First-principles data

With ωB97M-V/SMD//B3LYP-D4, we obtain for the aqueous cleavage of the Si-O bond of SiF2-O in the ring SiF2O(SiH2O)3 (a cluster model of SiO2) by acid hydrolysis with H3O⁺ (3 further explicit waters, etchant at 1 mol/L, associative path) (remark: this method missed its lab check; in ωB97M-V/SMD it lies below a neighboring minimum, so is no barrier from that side; probably too high, as the hydronium must stay beside the bond) a ΔG_TS4 relative to the sum of the isolated reactants (Si-O scission, T = 25 °C) of 75.7 kJ/mol.
Calculations on an O atom (of a hydroxyl; neighbours In at 2.12 Å (which has 6 O), In at 2.27 Å (5 O), In at 2.31 Å (6 O); H at 1.002 Å; 1.0 Å from the defect) at interstitial H (charge +1; as a hydroxyl; nearest metals In at 2.7 Å, In at 2.7 Å, In at 2.8 Å, In at 2.8 Å and In at 2.9 Å) in amorphous In-Ga-Zn oxide (In:Ga:Zn = 10:1:1) with HSE06 ΔSCF on r²SCAN geometries (remark: a learned potential made the glass; without the cell's charged background, about 0.2 eV higher per unit of positive charge) yield a ΔBE(O 1s) relative to the O mean in the defect-free film of 1.69 eV.
Calculations on a Hf atom (bonded to 6 O at 2.07 to 2.45 Å and 1 C at 2.12 Å; bonded to the added C; 2.8 Å into the orthorhombic Hf0.5Zr0.5O2 from the electrode's outer plane that the polarization points towards) at interstitial C (1.4 Å outside the electrode's outer plane that the polarization points towards) in a stack of TiN(111)/o-Hf0.5Zr0.5O2/TiN(111) capacitor with 5.6 excess O atoms/nm² with r²SCAN ΔSCF (remark: atoms' shifts narrowly missed their lab check; one small model of the interface; the oxide has a head-to-head domain wall; includes a wider rearrangement of the stack; a final state screened by an electron from the metal, up to 1 eV under the poorly screened one; the oxide's binding energies are probably too high) yield an offset of the solid's Fermi-referenced Hf 4f binding energy from the vacuum-referenced Hf 4f ionization energy of gaseous HfF4 of -8.95 eV.
With r²SCAN+rVV10, we obtain for adsorbed CH4 on an unsupported WSe2 monolayer (molecular adsorbate, areal density 0.66 nm⁻²) an E_def(surface) of 0.00 eV, an adsorbate contribution to the deformation energy of 0.00 eV, an interaction term of the adsorption energy, with adsorbate and surface in their deformed geometries of -0.12 eV, a ΔEc,nl on adsorption (nonlocal dispersion term) of -0.09 eV, a change in zero-point vibrational energy on adsorption of 0.02 eV and a highest harmonic vibrational frequency of the adsorbate of 3144 cm-1.
Calculations on Sc_C in 4H-carborundum (4H structure, Sc relaxed to an interstitial-like position next to the vacant hexagonal carbon site, defect charge +1, excluding scattering by free carriers, mean over crystal directions) with PBEsol (partly with r²SCAN force constants) + T-matrix and Boltzmann transport (remark: the same calculation in r2SCAN missed its lab check on dopants that give free carriers; the defect's scattering is probably a little low; rough, as it's largely extrapolated to long waves; from a small supercell, whose images affect the defect strongly) yield a κph (T = 300 K, n_def = 1 × 10²¹ cm⁻³) of 66.9 W m-1 K-1.
Calculations on a gain peak (mostly the symmetric C-H stretch of CH3 bonded to N) in the infrared difference spectrum (after less before, reacting groups only, field normal to the surface, 20 cm-1 line width) of the step O-H* + O-Hf(C5H5)(NMe2)2* → (O)2Hf(C5H5)(NMe2)* + HNMe2 (earlier: HfCp(NMe2)3 binds at O-H and loses NMe2 as HNMe2) on amorphous SiO2 with 4.1 OH per nm² (1.5 nm² cell) with r²SCAN+rVV10 (remark: such values missed their lab check in r2SCAN+rVV10; one small patch, and a learned potential made the glass; the product may have lower forms) yield a band position (harmonic approximation) of 2960 cm-1.
Calculations on an In atom (bonded to 5 O; 3.79 Å from the defect) at an O vacancy holding one H (charge +1; as H on metal; the missing O was bonded to 1 In, 1 Ga and 1 Zn; nearest metals In at 1.9 Å, Ga at 2.3 Å, Zn at 2.4 Å, In at 2.8 Å and In at 3.4 Å) in InGaZnO4 with an amorphous structure with LAK on r²SCAN geometries (remark: such values missed their lab check, which had only other elements; a learned potential made the glass) yield a ¹¹⁵In quadrupolar coupling constant C_Q of -145 MHz.
With scalar-relativistic r²SCAN, we obtain for an isolated pair of neutral Kr and Ru atoms (lowest electronic state found) an energy difference ΔE between the second-lowest and lowest electronic configurations found at a separation of 2.6 Å of 0.11 eV, an energy difference ΔE between the second-lowest and lowest electronic configurations found at a separation of 2.8 Å of 0.10 eV, an energy difference ΔE between the second-lowest and lowest electronic configurations found at a separation of 3 Å of 0.07 eV and an energy difference ΔE between the second-lowest and lowest electronic configurations found at a separation of 3.25 Å of 0.05 eV.
Calculations on polar orthorhombic (Pca21) Hf0.5Zr0.5O2 with Gd on 6.25% of the cation sites and compensating vacancies on 1.56% of the O sites ((001) film at 0% biaxial strain, one quasi-random Hf15Zr15Gd2O63 cell, uniform polarization reversal through the tetragonal structure) with r2SCAN (remark: not checked against measurements) yield a ΔEsw (switching barrier) of 52.7 meV per formula unit, a total energy change on polarization reversal with the dopant configuration frozen of 21.2 meV per formula unit and a spontaneous polarisation along c, taken as half the switched charge of 46.7 μC/cm².
With r²SCAN+rVV10, we obtain for the etch step (*Ge)SiHF2 + H2O(g) → *GeH + SiHF2(OH)(g) (H2O breaking the last Si-Ge back bond) on Ge(111) surface with each topmost Ge atom bonded to one H atom (cell area 1.25 nm²) (remark: this method missed its lab check on barriers) an intrinsic activation barrier (referenced to the adsorbed reactants) of 1.10 eV, an E(TS) − E(separated reactants) of 0.82 eV, a reverse activation energy relative to the adsorbed products of 1.90 eV and an overall barrier height (greatest energy of any state above any preceding one, desorption steps included) of 1.10 eV.
With LDA, we obtain for wurtzite AlN with Si on 6.25% of the cation sites and compensating vacancies on 2.08% of the cation sites ((0001) film at +3% biaxial strain, one quasi-random Al44Si3N48 cell) (remark: the same calculation in r2SCAN+rVV10 missed its lab check) an electromechanical coupling coefficient k_t² of 18.2 %.
With rev-vdW-DF2, we obtain for Co(CH3CH(CH2)NC(CH3)NCH(CH3)CH3)* → Co* + CH3CH(CH2)NC(CH3)NCH(CH3)CH3* on Co/Si-terminated CoSi(100) (remark: this method missed its lab check; DFT didn't follow the whole path) an Ea from the adsorbed reactant of 1.02 eV.
With PBEsol on r²SCAN geometries, we obtain for an extra Na atom in amorphous WN (relaxed from the largest voids, mean over sites) (remark: not checked against measurements; a learned potential made the glass) an insertion energy relative to bulk Na of -0.34 eV.
With r²SCAN+rVV10, we obtain for one Ar atom in amorphous hydrogenated silicon nitride (SiN:H) with 20 atomic percent hydrogen (simulation cell Si44N62H26) (lowest-energy interstitial site of one cell, centre 2.16 Å from the nearest pristine host atom, shortest contact with the host Ar···H 2.31 Å, static configuration) (remark: the glass is a bond-switching model) a maximum guest harmonic frequency in the frozen-host approximation of 160 cm-1, a harmonic wavenumber ν̃ of the 2nd highest guest mode in a rigid glass matrix of 150 cm-1 and a harmonic wavenumber ν̃ of the 3rd highest guest mode in a rigid glass matrix of 80 cm-1.
With rev-vdW-DF2, we obtain for Ti(CH3)Cl/TiN(100) with mixed N/Ti termination a q_Bader(ads) of -0.11 e, a ΔΦ upon adsorption (1 adsorbate per 1.07 nm²) of 0.37 eV and a highest harmonic wavenumber of the adsorbate of 3046 cm-1.
Calculations on a lone iridium adatom on otherwise adsorbate-free β-Si3N4(0001) with r²SCAN+rVV10 (remark: the surface is metastable, as it has a lower form) yield a closest N separation at the energetically most favourable adsorption site of 2.00 Å, a Δz from the clean surface's topmost atom, at the most stable binding site of 0.23 Å, a net atomic charge from Bader analysis at the most stable site of 0.06 e and an abs(ms) of the adatom from Hirshfeld partitioning, lowest-energy adsorption site of 0.75 μ_B.